Simulation summary

TaNbO4 in C2/m was studied in G₀W₀@r2SCAN (with r2SCAN's spin-orbit coupling added), where its smallest direct bandgap in single-shot GW (G₀W₀) with spin–orbit effects equals 1.11 eV and its calculated G0W0+SOC direct–fundamental gap difference equals 0.29 eV.
Within G₀W₀@r2SCAN (with r2SCAN's spin-orbit coupling added), Hg1 Se3 Zn2 in Cc is found to have a smallest direct bandgap in single-shot GW (G₀W₀) with spin–orbit effects of 1.45 eV and a calculated G0W0+SOC direct–fundamental gap difference of 0.00 eV.
Ca3 Se4 Sn1 in P4/mmm was studied in G₀W₀@r2SCAN (with r2SCAN's spin-orbit coupling added), where its smallest direct bandgap in single-shot GW (G₀W₀) with spin–orbit effects equals 0.88 eV and its calculated G0W0+SOC direct–fundamental gap difference equals 0.02 eV.
ordered GaTe0.5S2.5 in P1 was studied in G₀W₀@r2SCAN (with r2SCAN's spin-orbit coupling added), where its smallest direct bandgap in single-shot GW (G₀W₀) with spin–orbit effects equals 3.01 eV and its calculated G0W0+SOC direct–fundamental gap difference equals 0.21 eV.
Within G₀W₀@r2SCAN (with r2SCAN's spin-orbit coupling added), ordered Hg0.4Cd0.4Zn0.2Se in I-4m2 is found to have a smallest direct bandgap in single-shot GW (G₀W₀) with spin–orbit effects of 0.63 eV and a calculated G0W0+SOC direct–fundamental gap difference of 0.00 eV.
Within G₀W₀@r2SCAN (with r2SCAN's spin-orbit coupling added), Ba2 Sb2 Zn1 in Ibam is found to have a smallest direct bandgap in single-shot GW (G₀W₀) with spin–orbit effects of 1.01 eV and a calculated G0W0+SOC direct–fundamental gap difference of 0.24 eV.
Bi4Ge3O12 in I-43d was studied in G₀W₀@r2SCAN (with r2SCAN's spin-orbit coupling added), where its smallest direct bandgap in single-shot GW (G₀W₀) with spin–orbit effects equals 5.22 eV and its calculated G0W0+SOC direct–fundamental gap difference equals 0.05 eV.
InNbO4 in P2/c was studied in G₀W₀@r2SCAN (with r2SCAN's spin-orbit coupling added), where its smallest direct bandgap in single-shot GW (G₀W₀) with spin–orbit effects equals 5.18 eV and its calculated G0W0+SOC direct–fundamental gap difference equals 0.11 eV.
Ge1 In2 N4 Zn1 in I-42m was studied in G₀W₀@r2SCAN (with r2SCAN's spin-orbit coupling added), where its smallest direct bandgap in single-shot GW (G₀W₀) with spin–orbit effects equals 1.52 eV and its calculated G0W0+SOC direct–fundamental gap difference equals 0.00 eV.
Ga2SnTe in I-42d was studied in G₀W₀@r2SCAN (with r2SCAN's spin-orbit coupling added), where its smallest direct bandgap in single-shot GW (G₀W₀) with spin–orbit effects equals 0.36 eV and its calculated G0W0+SOC direct–fundamental gap difference equals 0.00 eV.
Ga4 O8 Sn1 in C2/m was studied in G₀W₀@r2SCAN (with r2SCAN's spin-orbit coupling added), where its smallest direct bandgap in single-shot GW (G₀W₀) with spin–orbit effects equals 4.78 eV and its calculated G0W0+SOC direct–fundamental gap difference equals 0.06 eV.
In1 Sb1 Se1 in Pm was studied in G₀W₀@r2SCAN (with r2SCAN's spin-orbit coupling added), where its smallest direct bandgap in single-shot GW (G₀W₀) with spin–orbit effects equals 1.90 eV and its calculated G0W0+SOC direct–fundamental gap difference equals 0.31 eV.